According to TM, tetragonal WPd₃ (100) (space group #139) (film thickness 5.8 Å) has a work function φ of 4.81 eV.
According to BEEF-vdW, the (110) surface of Pd4Cu (space group I4/mmm) (3.9 Å film) has a work function φ of 5.24 eV.
According to HSE06 hybrid DFT, a (010)-oriented slab of TiMo₃ (t_film ≈ 9 Å, surface ∥ parent {110}_cubic) has a work function φ of 4.57 eV.
According to r2SCAN meta-GGA, orthorhombic Nb₂IrPdSi₂ (010) (space group #26) (film thickness 14.6 Å) has a work function φ of 4.46 eV.
At the r2SCAN meta-GGA level, a (001) film of Rh2B (about 8 Å thick, with Ru for the outermost Rh) shows a work function φ of 5.02 eV.
At the HSE06 hybrid DFT level, monoclinic Ba₂Mg₂Ga (001) (space group #15) (film thickness 11.2 Å) shows a work function φ of 2.71 eV.
According to DFT (PBEsol), the (100) surface of Ti2Ni2Al (space group P4/mbm) (13.4 Å film) has a work function φ of 3.89 eV.
According to r2SCAN meta-GGA, the (100) surface of ZrNi2In5 (space group I4/mmm) (6.5 Å film) has a work function φ of 4.28 eV.
According to HSE06 hybrid DFT, Cu3Au-type CrPt₃ (311) (film thickness 5.8 Å) has a work function φ of 4.90 eV.
According to DFT (PBEsol), monoclinic Zr₂NiCu (010) (space group #11) (film thickness 4.1 Å) has a work function φ of 4.00 eV.
At the DFT (PBEsol) level, monoclinic AuAsTe (001) (space group #12) (film thickness 19.7 Å) shows a work function φ of 4.65 eV.
At the DFT (PBEsol) level, tetragonal Pd₂Au₂Al (001) (space group #139) (film thickness 9.0 Å) shows a work function φ of 5.12 eV.
According to r2SCAN meta-GGA, tetragonal CrBr₂ (001) (space group #136) (film thickness 5.6 Å) has a work function φ of 5.74 eV.
According to DFT-LDA, a (101̄1)-oriented slab of Ti₃In₂ (parent-cubic {411} orientation, thickness of about 8 Å, with replacement of the outermost indium by thallium) has a work function φ of 4.39 eV.
According to r2SCAN meta-GGA, hexagonal ZrCrAlC (112̄0) (space group #187) (film thickness 4.6 Å) has a work function φ of 3.31 eV.
According to r2SCAN meta-GGA, orthorhombic In₂GaTe₂Se (100) (space group #44) (film thickness 4.2 Å) has a work function φ of 4.92 eV.
At the GAM level, the (10-10) surface of CrRh2 (space group P63/mmc) (6.9 Å film) (remark: doubtful) shows a work function φ of 4.35 eV.
According to DFT (PBEsol), triclinic SrCa₃Rh (001) (space group #2) (film thickness 14.1 Å) has a work function φ of 2.63 eV.
At the r2SCAN meta-GGA level, tetragonal FeRh₂Ge (100) (space group #139) (film thickness 4.0 Å) shows a work function φ of 4.48 eV.
At the DFT-LDA level, the (001) surface of TaTi4C5 (space group I4/m) (8.7 Å film) shows a work function φ of 4.28 eV.
According to HSE06 hybrid DFT, tetragonal MgZr (001) (space group #129) (film thickness 9.5 Å) has a work function φ of 3.14 eV.
According to WC, tetragonal MoNi₂Al (110) (space group #123) (film thickness 5.7 Å) has a work function φ of 4.30 eV.
At the PBEsol+D3 level, tetragonal MgGa₂GeN₄ (100) (space group #121) (film thickness 6.9 Å) shows a work function φ of 5.61 eV.
At the r2SCAN meta-GGA level, a (101̄0)-oriented slab of AuCu₅ (approximately 12 Å in thickness, {11-20}-oriented in the parent hexagonal frame, nickel in place of the outermost copper) (remark: doubtful) shows a work function φ of 4.48 eV.
At the DFT (PBEsol) level, the (001) surface of TaNiB (space group Cmcm) (4.6 Å film) shows a work function φ of 4.60 eV.
According to rMS-RPBEl, cubic Ti₂FeIr (110) (space group #225) (film thickness 4.3 Å) (remark: doubtful) has a work function φ of 4.17 eV.
At the HISS level, the (101) surface of Ba2La4As3N2 (space group I4/mmm) (4.8 Å film) shows a work function φ of 2.15 eV.
According to HSE06 hybrid DFT, tetragonal NiSn₄ (100) (space group #125) (film thickness 12.5 Å) has a work function φ of 4.20 eV.
At the DFT (PBEsol) level, monoclinic Pd₄AgSn (100) (space group #12) (film thickness 16.8 Å) shows a work function φ of 4.61 eV.
According to r2SCAN+D3(BJ)-ATM, hexagonal ZrCuGa (112̄0) (space group #187) (film thickness 8.3 Å) (remark: doubtful: the cells may differ in a second way, such as a distortion that only some of them made, so their differences needn't come from the stated change) has a work function φ of 4.36 eV.
At the r2SCAN meta-GGA level, tetragonal V₃P (110) (space group #82) (film thickness 13.1 Å) shows a work function φ of 3.79 eV.
At the vdW-DF3-opt2 level, monoclinic Ba₄PtP (001) (space group #15) (film thickness 12.7 Å) shows a work function φ of 2.62 eV.